First-principles data

HSE06-D3(BJ)//r2SCAN+rVV10 with a ωB97M-V cluster correction run on (10-10) face of α-quartz SiO2 carrying 7.6 vicinal silanol groups per nm², etch step (*O)2Si(OH)2 + H2O(g) → (*O)Si(OH)3 + *OH (H2O breaking the Si-O back bond; once the site has reacted with 1 H2O), 1.31 nm² cell (remark: r2SCAN+rVV10 missed its lab check on barriers; a higher saddle may lie on the way) finished: activation energy E_a with respect to the adsorbed reactant state = 1.82 eV, barrier height relative to the separated reactants = 1.18 eV, E_a,rev = 1.15 eV